Crystal & Space group & Case & Theory & Remark & eQV_zz/h at the ⁷⁵As nucleus [MHz] & Electric field gradient asymmetry parameter & net unpaired spin inside the atomic Voronoi polyhedron [electrons] & s-projected spin magnetization within the atom's PAW sphere [electrons] & net p-electron spin within the atom's projector augmented-wave sphere [electrons] \\
\hline
zinc-blende GaAs & F-43m & Se on As's site next to a vacancy of Ga, charge 0, spin 1, about Cs symmetry, nucleus: As with 3 Ga at 2.44 to 2.46 Å, with the most spin, mean of 2 alike & HSE06 & the ground state is unsure & 85.1 & 0.21 & 0.469 & 0.020 & 0.234 \\